Relaxed structures from a DFT study of the ligand transfer F* + Sn(acac)2 → acac* + SnF(acac), which hands acac to a top Al atom (originally bonded to 5 F) on amorphous AlF3

They can include metastable forms and reference structures, such as a clean host or a free molecule. Learned potentials proposed many of the starting structures, and made any amorphous part.

A slab (Al26C10F78H14O4Sn), relaxed in r2SCAN+rVV10 with the first 46 atoms held:
133
Lattice="11.8 0 0 0 11.8 0 0 0 30" pbc="T T F"
F 4.232 4.825 6
F 7.532 1.779 6.13
F 10.342 5.325 6.443
F 2.016 9.974 6.829
F 7.903 9.888 6.899
Al 4.697 4.267 7.444
F 6.122 3.341 7.53
Al 11.364 5.458 7.707
F 3.71 11.646 7.723
Al 7.35 1.844 7.753
F 1.009 4.67 7.779
F 11.747 7.155 7.963
F 8.115 0.281 8.149
F 3.412 3.431 8.271
Al 2.283 10.611 8.316
F 5.844 1.202 8.478
F 8.47 3.032 8.482
Al 7.776 10.323 8.475
F 5.192 5.487 8.572
F 8.336 5.902 8.649
F 10.634 9.55 8.709
F 6.002 10.549 8.81
F 1.229 0.101 8.916
F 10.462 4.67 9.047
F 7.917 8.578 9.028
F 1.334 9.37 9.172
Al 4.735 11.797 9.189
F 10.519 0.716 9.45
Al 11.653 8.364 9.37
F 3.644 1.397 9.634
Al 8.75 4.389 9.651
F 3.485 10.546 9.693
F 10.215 7.314 9.765
F 1.349 2.265 10.023
F 6.98 4.283 10.031
F 1.316 7.132 9.981
Al 8.42 7.184 9.966
Al 3.026 3.008 10.056
Al 0.193 0.911 10.197
F 8.186 10.702 10.195
F 4.612 3.821 10.345
F 2.213 4.594 10.252
F 6.625 6.798 10.317
F 7.722 1.379 10.414
Al 5.566 5.362 10.387
F 4.015 6.357 10.532
F 5.339 0.175 10.866
F 9.303 3.302 10.938
F 8.828 5.684 10.912
F 11.499 9.016 11.088
Al 2.283 6.204 11.172
F 0.598 11.419 11.338
Al 8.428 0.202 11.37
F 11.211 1.86 11.51
F 8.575 8.18 11.475
F 3.268 2.459 11.755
F 9.962 11.155 11.777
F 0.68 5.92 11.93
F 5.253 9.745 12.049
F 5.895 5.07 12.165
F 2.443 7.6 12.3
Al 11.439 10.231 12.379
Al 10.026 2.795 12.508
F 11.035 4.224 12.518
F 7.111 11.547 12.481
F 3.437 11.686 12.503
F 8.955 1.388 12.601
F 2.993 5.154 12.55
Al 5.282 11.455 12.574
F 5.334 7.327 12.668
F 10.166 6.74 12.866
F 1.364 1.803 12.984
F 1.094 9.51 13.101
F 7.722 6.575 13.221
Al 8.871 7.975 13.245
F 10.175 9.269 13.237
Al 3.172 1.534 13.266
F 4.999 1.275 13.391
Al 11.527 5.696 13.418
F 8.843 3.735 13.492
F 7.343 9.008 13.476
Al 5.496 8.834 13.616
Al 6.093 6.019 13.705
F 11.622 11.485 13.793
F 10.918 2.16 13.979
Al 2.023 8.195 14.019
F 3.744 8.872 13.989
F 0.437 7.192 14.083
F 3.241 3.095 14.155
F 1.097 4.72 14.17
F 5.482 10.594 14.189
Al 2.902 4.901 14.329
Al 0.547 1.159 14.414
F 4.685 5.197 14.408
F 2.747 6.65 14.647
F 2.373 0.68 14.651
F 7.057 4.863 14.726
F 10.428 5.151 14.79
F 5.896 7.506 14.862
O 9.094 7.775 15.041
Al 8.769 4.465 15.152
H 6.23 1.831 15.386
H 9.706 10.27 15.428
F 1.677 8.917 15.504
H 11.311 9.546 15.698
F 0.478 1.557 16.032
F 8.845 3.009 15.961
F 2.754 4.569 16.074
C 9.708 8.222 16.063
C 10.278 9.601 16.068
H 5.602 0.521 16.392
C 6.055 1.51 16.418
O 8.61 5.578 16.545
H 7.032 1.499 16.898
O 3.897 2.139 17.12
C 5.137 2.489 17.064
H 10.323 9.997 17.081
C 9.892 7.431 17.212
H 6.695 3.897 17.316
C 9.39 6.153 17.389
C 5.65 3.708 17.52
Sn 2.281 3.318 17.739
H 10.477 7.86 18.013
H 5.049 6.782 18.056
C 4.946 4.686 18.215
H 6.639 6.014 18.223
H 10.148 4.417 18.33
O 3.725 4.573 18.618
C 9.7 5.37 18.626
C 5.603 5.982 18.554
H 8.769 5.123 19.143
H 10.365 5.9 19.305
H 5.534 6.166 19.628

A slab (Al26C10F78H14O4Sn), relaxed in r2SCAN+rVV10 with the first 46 atoms held:
133
Lattice="11.8 0 0 0 11.8 0 0 0 30" pbc="T T F"
F 4.232 4.825 6
F 7.532 1.779 6.13
F 10.342 5.325 6.443
F 2.016 9.974 6.829
F 7.903 9.888 6.899
Al 4.697 4.267 7.444
F 6.122 3.341 7.53
Al 11.364 5.458 7.707
F 3.71 11.646 7.723
Al 7.35 1.844 7.753
F 1.009 4.67 7.779
F 11.747 7.155 7.963
F 8.115 0.281 8.149
F 3.412 3.431 8.271
Al 2.283 10.611 8.316
F 5.844 1.202 8.478
F 8.47 3.032 8.482
Al 7.776 10.323 8.475
F 5.192 5.487 8.572
F 8.336 5.902 8.649
F 10.634 9.55 8.709
F 6.002 10.549 8.81
F 1.229 0.101 8.916
F 10.462 4.67 9.047
F 7.917 8.578 9.028
F 1.334 9.37 9.172
Al 4.735 11.797 9.189
F 10.519 0.716 9.45
Al 11.653 8.364 9.37
F 3.644 1.397 9.634
Al 8.75 4.389 9.651
F 3.485 10.546 9.693
F 10.215 7.314 9.765
F 1.349 2.265 10.023
F 6.98 4.283 10.031
F 1.316 7.132 9.981
Al 8.42 7.184 9.966
Al 3.026 3.008 10.056
Al 0.193 0.911 10.197
F 8.186 10.702 10.195
F 4.612 3.821 10.345
F 2.213 4.594 10.252
F 6.625 6.798 10.317
F 7.722 1.379 10.414
Al 5.566 5.362 10.387
F 4.015 6.357 10.532
F 5.329 0.178 10.874
F 9.302 3.306 10.945
F 8.828 5.686 10.913
F 11.507 9.009 11.089
Al 2.283 6.204 11.165
F 0.602 11.411 11.326
Al 8.43 0.204 11.371
F 11.215 1.864 11.51
F 8.573 8.181 11.473
F 3.257 2.45 11.756
F 9.964 11.153 11.762
F 0.683 5.926 11.931
F 5.253 9.753 12.048
F 5.901 5.069 12.164
F 2.449 7.599 12.297
Al 11.442 10.233 12.37
Al 10.032 2.796 12.516
F 11.031 4.235 12.516
F 2.996 5.16 12.541
F 7.112 11.55 12.48
F 3.432 11.678 12.534
F 8.966 1.386 12.602
Al 5.283 11.465 12.587
F 5.347 7.327 12.665
F 10.173 6.749 12.861
F 1.36 1.759 12.998
F 1.097 9.506 13.108
F 7.733 6.574 13.231
Al 8.877 7.983 13.24
F 10.177 9.272 13.226
Al 3.167 1.533 13.28
F 4.995 1.275 13.41
Al 11.525 5.702 13.416
F 8.851 3.736 13.51
F 7.347 9.009 13.47
Al 5.506 8.838 13.606
Al 6.102 6.017 13.703
F 11.611 11.473 13.762
F 10.939 2.178 13.982
Al 2.028 8.192 14.008
F 3.753 8.862 13.988
F 3.242 3.109 14.136
F 0.443 7.197 14.087
F 1.097 4.729 14.168
F 5.486 10.587 14.194
Al 2.905 4.896 14.312
Al 0.53 1.126 14.442
F 4.686 5.203 14.402
F 2.38 0.725 14.703
F 7.056 4.867 14.74
F 2.749 6.645 14.654
F 10.431 5.174 14.795
F 5.905 7.509 14.86
O 9.108 7.803 15.036
Al 8.774 4.479 15.164
H 9.721 10.307 15.417
F 1.721 8.898 15.514
H 11.323 9.579 15.671
F 8.888 3.048 16.002
F 0.318 1.311 16.072
F 2.749 4.54 16.055
C 9.722 8.258 16.053
C 10.296 9.635 16.051
O 8.596 5.631 16.534
H 3.63 8.524 16.793
H 6.076 2.872 17.07
H 10.354 10.034 17.062
C 9.891 7.473 17.209
H 5.352 8.378 17.277
H 6.08 6.158 17.377
C 9.356 6.209 17.393
C 4.324 8.175 17.564
H 7.141 4.112 17.732
C 5.115 5.794 17.702
C 4.08 6.728 17.806
C 6.225 3.558 17.909
C 5.028 4.436 18.015
Sn 2.028 4.531 18.037
H 10.461 7.906 18.019
O 2.861 6.438 18.124
O 3.953 3.83 18.405
H 9.856 4.432 18.438
H 4.074 8.731 18.471
C 9.58 5.463 18.672
H 6.31 2.94 18.805
H 8.638 5.418 19.226
H 10.336 5.928 19.301

A slab (Al26C5F77H7O2), relaxed in r2SCAN+rVV10 with the first 46 atoms held:
117
Lattice="11.8 0 0 0 11.8 0 0 0 30" pbc="T T F"
F 4.232 4.825 6
F 7.532 1.779 6.13
F 10.342 5.325 6.443
F 2.016 9.974 6.829
F 7.903 9.888 6.899
Al 4.697 4.267 7.444
F 6.122 3.341 7.53
Al 11.364 5.458 7.707
F 3.71 11.646 7.723
Al 7.35 1.844 7.753
F 1.009 4.67 7.779
F 11.747 7.155 7.963
F 8.115 0.281 8.149
F 3.412 3.431 8.271
Al 2.283 10.611 8.316
F 5.844 1.202 8.478
F 8.47 3.032 8.482
Al 7.776 10.323 8.475
F 5.192 5.487 8.572
F 8.336 5.902 8.649
F 10.634 9.55 8.709
F 6.002 10.549 8.81
F 1.229 0.101 8.916
F 10.462 4.67 9.047
F 7.917 8.578 9.028
F 1.334 9.37 9.172
Al 4.735 11.797 9.189
F 10.519 0.716 9.45
Al 11.653 8.364 9.37
F 3.644 1.397 9.634
Al 8.75 4.389 9.651
F 3.485 10.546 9.693
F 10.215 7.314 9.765
F 1.349 2.265 10.023
F 6.98 4.283 10.031
F 1.316 7.132 9.981
Al 8.42 7.184 9.966
Al 3.026 3.008 10.056
Al 0.193 0.911 10.197
F 8.186 10.702 10.195
F 4.612 3.821 10.345
F 2.213 4.594 10.252
F 6.625 6.798 10.317
F 7.722 1.379 10.414
Al 5.566 5.362 10.387
F 4.015 6.357 10.532
F 5.311 0.174 10.883
F 9.33 3.308 10.94
F 8.829 5.684 10.91
Al 2.284 6.214 11.132
F 11.514 8.997 11.083
F 0.605 11.4 11.315
Al 8.426 0.201 11.376
F 11.228 1.848 11.521
F 8.588 8.176 11.473
F 3.249 2.48 11.797
F 9.961 11.143 11.765
F 0.727 5.889 11.959
F 5.226 9.748 12.066
F 5.889 5.066 12.166
F 2.474 7.542 12.339
F 3.066 5.122 12.435
Al 11.45 10.218 12.37
Al 10.045 2.787 12.523
F 11.095 4.196 12.538
F 7.097 11.556 12.481
F 8.967 1.386 12.598
Al 5.269 11.464 12.603
F 3.415 11.694 12.557
F 5.344 7.316 12.671
F 10.195 6.726 12.859
F 1.361 1.78 13.046
F 1.111 9.467 13.091
F 7.744 6.565 13.199
Al 8.888 7.97 13.247
F 10.194 9.252 13.223
Al 3.156 1.541 13.323
F 4.973 1.292 13.432
Al 11.53 5.679 13.437
F 8.875 3.758 13.477
F 7.342 9.001 13.46
Al 5.509 8.827 13.625
Al 6.132 6.016 13.708
F 11.632 11.447 13.738
F 10.935 2.152 13.994
Al 2.029 8.177 14.044
F 3.754 8.811 14.019
Al 2.951 4.919 14.126
F 0.473 7.153 14.097
F 1.188 4.702 14.216
F 5.471 10.583 14.2
F 3.213 3.162 14.265
F 4.683 5.178 14.407
Al 0.509 1.091 14.472
F 2.382 0.749 14.745
F 7.061 4.841 14.702
F 2.754 6.554 14.72
F 10.469 5.132 14.797
F 5.921 7.481 14.856
O 9.097 7.775 15.024
Al 8.778 4.44 15.167
H 9.616 10.296 15.423
F 1.688 8.875 15.526
H 11.226 9.605 15.712
F 8.901 2.977 15.93
F 0.235 1.145 16.091
C 9.643 8.255 16.077
C 10.192 9.643 16.075
O 8.604 5.59 16.502
H 10.222 10.058 17.08
C 9.76 7.491 17.245
C 9.277 6.199 17.406
H 10.263 7.949 18.084
H 9.922 4.487 18.468
C 9.474 5.459 18.687
H 8.497 5.254 19.131
H 10.09 6.005 19.397
